Computed values

crystal & space group & case & method & mass density [g/cc] & energy of cohesion [eV/atom] & DOS(E$_F$) [per eV per atom] \\
\hline
ScRhTe$_3$ & P-31c & no spin & r²SCAN+rVV10 & 6.46 & 4.37 & 0.056 \\